Simulation summary

PBEsol predicts that Ag1 Li5 O2 S1 (P4/mmm) has a bulk modulus of 57 GPa.
MACE-MPA-0 (machine-learned potential) gives Ba1 Se1 Te1 (Cc) a bulk modulus of 27 GPa.
PET-OMat-S (machine-learned potential) predicts that Ru2IrNiSi8 (P2/m) has a bulk modulus of 162 GPa.
PBE gives Ge2 Hf1 Ni1 (Pmc21) a bulk modulus of 109 GPa.